Simulation summary

Q: What does HSE give for In2AlGaS2Te2 (space group Pm) (remark: doubtful: it includes the strain energy of another functional's geometry)?
A: The mixing enthalpy with respect to Pm InGaSTe and Pm InAlSTe is 26.95 meV/atom.